First-principles data

crystal & case & method & remark & highest occupied level of the slab (before the step, relative to vacuum) [eV] & lowest unoccupied level of the slab (before the step, relative to vacuum) [eV] \\
\hline
In₀.₅Ga₀.₅As(110) (clean surface) & etch step COF2(g) → COF (on 1 As) + F (on 1 In) (COF2 breaking its C-F bond), A_cell = 1.46 nm² & r2SCAN+rVV10 & its k-points omit Γ, so the gap may be too wide; the alloy is an ordered stand-in & -5.39 & -3.75 \\
otherwise clean Si(001)-2×1, with its top layer of Ge & reaction CH2* → CH* + H* (decomposition of an adsorbed fragment; the group's H moves to a surface Ge atom that is three or more bonds from its site) bridging neighbouring atoms of two dimers in one row (Ge and Ge), 2.36 nm² cell & r2SCAN+rVV10 & its k-points omit Γ, so the gap may be too wide; the surface rearranged as it relaxed & -5.17 & -4.41 \\